DFT results

Compound & Symmetry & System & Functional & Remark & Result & experiment \\
\hline
Ta7NbC4 & P3m1 & Cl substituting for C (site 4 of 4), 1 in 16 & r²SCAN & - & lattice parameter a 3.128 angstrom; lattice parameter c 19.84 angstrom; average of the 6 shortest interatomic distances from the doping site 2.340 angstrom; ΔV_atom/V_atom 1.259 % & - \\
tetragonal Hf2IrAl8 & P4/mmm & neutral oxygen interstitial, 33 atoms/cell & r²SCAN & - & density of states N(E) averaged over approximately EF ± 0.4 eV 0.327 states/eV per atom & - \\
orthorhombic TiW2NbO8(100) surface & Cmm2 & d_slab = 10.1 Å & r²SCAN & - & WF 3.89 eV & - \\
monoclinic CdZn4Se3Te2 & C2 & - & HSE & - & calculated bandgap 1.69 eV & - \\
PdPtAuZn & I4/mmm & - & DFT-LDA & doubtful: it includes the strain energy of another functional's geometry & ΔE_mix vs. P4/mmm Pd2AuZn and P4/mmm Pt2AuZn -4.914 meV per atom & - \\
BaZrP2 & R-3m & - & TM & - & density of states N(E) averaged over approximately EF ± 0.2 eV 0.179 states/eV per atom; mean magnitude of the group velocity on the Fermi surface 4.972 10⁵ m/s & - \\
orthorhombic MgSi2O5(001) surface & Cmcm & d_slab = 14.4 Å & MS0 & - & ionization potential 7.48 eV & - \\
BaPtSn3 & Fmm2 & - & GGA-PBEsol & - & density of states N(E) averaged over approximately EF ± 0.4 eV 0.362 states/eV per atom & - \\
rhombohedral CuAl4(10-11) surface & R-3m & d_slab = 12.1 Å & r2SCAN+D3(BJ) & - & surface energy σ 1.34 J/m² & - \\
rhombohedral KTlI2(11-20) surface & R-3m & d_slab = 4.9 Å & HSEsol & - & electron affinity χ 1.83 eV & - \\
L12 PtNi3 & - & substitutional gold on the platinum site, 1 of 8 replaced & PBEsol+DMFT & - & largest paramagnetic-state d-shell local moment at long times 0.348 Bohr magnetons; maximum equal-time d-shell moment 1.056 Bohr magnetons & - \\
trigonal Sr5Nb2V2O15 & P3m1 & - & GGA-PBEsol & - & CBM effective mass 1.21 m₀ & - \\
rhombohedral yttrium triiodide (YI3) & R-3 & - & HSE06+D3 & - & lattice parameter a 7.586 angstrom; lattice parameter c 21.56 angstrom; density ρ 4.355 g/cm3; mean distance to the closest neighbouring atom 3.024 angstrom; mean interlayer distance 7.186 angstrom & a = 7.505, c = 20.88 Å (BiI3 type), density 4.62 g/cm³ (trigonal) \\
rhombohedral Ba3CaNi & R-3m & substitutional zinc on the nickel site, 1 of 7 replaced & r²SCAN & - & density of states N(E) averaged over approximately EF ± 0.4 eV 0.956 states/eV per atom & - \\
rhombohedral NaTcCl6 & R-3m & - & r²SCAN & - & density of states N(E) averaged over approximately EF ± 0.4 eV 1.000 states/eV per atom & - \\
Ba6IrO2 & C2/m & Ca substituting for Ba (next to 3 O), 1 in 18 & r2SCAN+SOC & - & density of states N(E) averaged over approximately EF ± 0.4 eV 0.654 states/eV per atom & - \\
monoclinic ordered GeS0.375Se0.625 & Pm & substitutional antimony on the sulfur site (site 2 of 3), 1 of 6 replaced & rVV10 & - & calculated electronic gap between occupied and empty levels 0.000 eV & - \\
orthorhombic barium trisulfide (BaS3) & Aea2 & (100) surface plane, d_slab = 10.3 Å & GGA-PBEsol & - & ionization potential 4.29 eV & - \\
Hg2Zn2OF6 & Fd-3m & neutral O vacancy, 44-atom cell & DD-RSH-CAM & - & calculated maximum gap around the Fermi energy 4.326 eV; calculated electronic gap between occupied and empty levels 4.326 eV & - \\
TaV2 Laves phase & Fd-3m & substitutional niobium on the vanadium site, 1 of 16 replaced & AM05 & - & density of states N(E) averaged over approximately EF ± 0.4 eV 1.269 states/eV per atom & - \\
monoclinic BaH2O7Cl2 & C2/c & substitutional tellurium on the chlorine site, 1 of 4 replaced & DD-PBE0 & - & calculated maximum gap around the Fermi energy 4.676 eV; calculated electronic gap between occupied and empty levels 3.885 eV; net spin magnetization integrated over the cell 1 Bohr magnetons; max. atomic spin moment ms 0.218 Bohr magnetons & - \\
trigonal RhNiP & P31m & substitutional arsenic on the phosphorus site (3-fold site), 1 of 9 replaced & rVV10 & - & density of states N(E) averaged over approximately EF ± 0.4 eV 0.467 states/eV per atom & - \\
cubic YScIrZn(110) surface & F-43m & d_slab = 9.5 Å & HSE & doubtful: it includes the strain energy of another functional's geometry & surface energy σ 1.20 J/m² & - \\
monoclinic Lu2TiO5 & C2/c & - & r²SCAN & - & calculated maximum gap around the Fermi energy 3.310 eV; calculated electronic gap between occupied and empty levels 3.310 eV & - \\